Calculated properties

NH3 on hydroxylated monoclinic ZrO2(001) with 7.5 bridging OH per nm², undissociated, 0.93 molecules/nm² by r²SCAN+rVV10 → deformation energy of the surface 0.34 eV, adsorbate strain energy (distortion/interaction analysis) 0.01 eV, adsorbate-slab interaction energy, excluding deformation energies -1.46 eV, nonlocal dispersion component of E_ads -0.18 eV, adsorption-induced change in zero-point energy 0.13 eV, harmonic wavenumber of the highest-frequency adsorbate mode 3566 cm⁻¹